{"formula": "Sc4SSe5", "sg": "C2/m", "case": "+2.4% uniaxial strain along [100]", "xc": "r²SCAN", "maximum first-shell Sc–neighbour separation r_max [Å]": 2.877, "average transverse strain [%]": -0.619}
{"formula": "HfScRu", "sg": "Pmmm, #47", "xc": "r²SCAN", "maximum first-shell Sc–neighbour separation r_max [Å]": 3.238}
{"formula": "Sc2S3", "sg": "Fddd, #70", "case": "at 1 GPa", "xc": "HSE06", "maximum first-shell Sc–neighbour separation r_max [Å]": 2.596, "relative volume variation [%]": -1.591}
{"formula": "Sc3Fe2RuSi3", "sg": "Amm2, #38", "case": "-1.2% biaxial strain in the (001) plane", "xc": "PBEsol", "maximum first-shell Sc–neighbour separation r_max [Å]": 2.935, "out-of-plane strain normal to (001) [%]": 0.927}
{"formula": "Sc2Si4O11", "sg": "P-1, #2", "case": "+0.8% uniaxial strain along [100]", "xc": "r2SCAN+D3(BJ)", "maximum first-shell Sc–neighbour separation r_max [Å]": 2.087, "average transverse strain [%]": -0.254}